Computed values

NH-terminated TiN(111) (1 ML of NH on the sites of the next N layer), surface Ti atom (bonded to 3 N, and to 2 O of the adsorbate; 0.8 Å above the adsorbate-free surface's top heavy atom) beside intact adsorbed O2, adsorbed at an areal density of 1.08/nm² | r2SCAN+rVV10 (remark: an idealized termination; a bond of the surface opens) | shortest Ti–N bond length 1.96 Å | longest Ti-N bond distance 2.04 Å | minimum Ti–O bond distance to the adsorbed species 1.84 Å | largest Ti(surface)–O(adsorbate) bond distance 1.85 Å